Computed values

Task: estimate the DFT-r2SCAN result for an O dangling bond (backed by one Si) with added H near the interface of SiO2 on Si(001) (4.0 Å into the amorphous SiO2 from interface 1) (remark: one site in one model; a lower structure may be missing; the same calculation in HSE06 missed its lab check).
Answer: energy of passivation with H2 molecules as the source or sink of atoms (E_F midway between the Si VBM and CBM, negative if exothermic) -1.59 eV

Task: estimate the HISS result for substitutional Al on an Ga site with added H near the amorphous Al2O3/amorphous InGaZnO4 interface (6.3 Å deep in a-InGaZnO4, measured from interface 1) (remark: one site in one model; includes a wider rearrangement of the stack; not checked against measurements).
Answer: passivation reaction energy referenced to H2 molecules, with the Fermi level at mid-gap of amorphous InGaZnO4 (negative = exothermic) -2.34 eV

Task: estimate the HISS result for W on Ga's site with added H near the interface of amorphous SiO2 on amorphous InGaZnO4 (model 2) (6.8 Å into the amorphous InGaZnO4 from interface 1) (remark: one site in one model; includes a wider rearrangement of the stack; an unsure charge correction; not checked against measurements).
Answer: passivation reaction energy referenced to H2 molecules, with the Fermi level at mid-gap of amorphous InGaZnO4 (negative = exothermic) -2.47 eV